Simulation summary

PBEsol run on a single Ru adatom on Ta(110) with Ni in a quarter of its top layer (remark: the added element's arrangement is assumed) finished: shortest adatom–Ta bond length at the global-minimum site = 2.39 Å, adatom z coordinate at its ground-state site, with the clean surface's topmost atom at z = 0 = 1.21 Å, Bader charge at the preferred adsorption site = -0.84 e, adatom spin moment magnitude (Hirshfeld) at the preferred adsorption site = 0.00 Bohr magnetons
rev-vdW-DF2 run on one W atom adsorbed on the Ta-terminated side of a clean θ-TaN(0001) slab finished: nearest Ta neighbor distance in the transition-state geometry of the most favorable hop = 2.48 Å, saddle-point height over the outermost atom of the clean surface, lowest-energy hopping path = 1.92 Å, Bader charge at the saddle point for the most favorable hop = -0.53 e, magnitude of the adatom's Hirshfeld spin moment at the transition state of the lowest-barrier hop = 0.00 Bohr magnetons